Cd2Mg2Se3Te [P3m1] was studied in DFT (PBEsol), where its B_0 equals 46 GPa.

Within MACE-MPA-0 (machine-learned potential), Ge3O8Pb [Cmmm] is found to have a B_0 of 172 GPa.

Within SevenNet-l3i5 (machine-learned potential), Sr2PtSO6 [C2/m] is found to have a B_0 of 73 GPa.

CdHgSTe [P4/mmm] was studied in DFT (PBEsol), where its B_0 equals 67 GPa.